DFT results

- AgIrS2 (space group P-3m1): PET-OMAD-S (machine-learned potential) lowest optical phonon at the zone centre (negative if imaginary) 19.92 cm⁻¹
- Pt2P3N (space group P2_1, monoclinic), -4.5% [010] uniaxial strain, lateral dimensions fixed: r2SCAN meta-GGA mean distance to the nearest neighbour 2.009 Å, shortest distance from Pt to its first shell of neighbours 2.236 Å, longest distance from Pt to its first shell of neighbours 2.400 Å